Calculated properties

formula  space group  case  theory  remark  result  experiment
Ge2SiC  Pmm2  +1% uniaxial strain along [010]  PET-MAD-S 1.6 (machine-learned potential)  doubtful: it relaxed to a cell whose proportions differ from the given one's by over 8%  average volume per atom 16.0 A^3/atom  -
PNbSb2O10  Pm  -  SevenNet-l3i5 (machine-learned potential)  -  formation energy from the elements -1.57 eV atom⁻¹  -
ReO3-type tungstic oxide  -  -  LAK  -  theoretical band gap Eg 1.13 eV  WO3 (P21/c): band gap = 2.8 eV (approximate)
Nb2 O8 Ti1 V1  Pmmm, no. 47  -  PET-OMat-S (machine-learned potential)  -  arithmetic mean of the Voigt and Reuss shear moduli 82.52 GPa; polycrystalline Young's modulus (Hill) 217.6 GPa; polycrystalline Poisson's ratio ν (Hill average) 0.319; longitudinal wave velocity of the polycrystalline aggregate 7.924 km s⁻¹; transverse elastic wave velocity in the polycrystal 4.088 km s⁻¹; Debye temperature from elastic wave velocities 602.6 K  -
Sb1 Sn1 Te4 Y1  -  two-dimensional (2D) nanosheet  PBE  doubtful  electron affinity χ 5.24 eV  -
Sc2O3  C2/m  -  MACE-MPA-0 (machine-learned potential)  -  formation energy from the elements -3.63 eV atom⁻¹  Sc2O3 (Ia-3): formation enthalpy = -1906.7 kJ/mol (298 K)
rubidium telluride  P6₃/mmc, no. 194  under an applied pressure of 6 GPa  HSE06  -  theoretical direct gap Eg,dir 3.134 eV  -
O4 Pb3 Sn1  Pm, no. 6  (001)-plane biaxial strain: +2%, cell clamped out of plane  rev-vdW-DF2  -  theoretical band gap Eg 1.67 eV  -
As3 B1 Ga2  Imm2, no. 44  -  HSE06@PBE  -  theoretical band gap Eg 1.14 eV  -
Pb4 S3 Se1  R-3m, no. 166  -0.8% [0001] uniaxial strain  PBE  -  wavenumber of the lowest-lying optical phonon at the Brillouin zone centre (negative if imaginary) 30.38 cm^-1  -
Co1 Ni1 O2  R-3m, no. 166  -  rigid-ion Morse (force field)  -  average volume per atom 9.4 A^3/atom  -
Au1 Ga1 O2  P4mm, no. 99  -  vdW-DF-C09  -  formation energy from the elements -0.40 eV atom⁻¹  -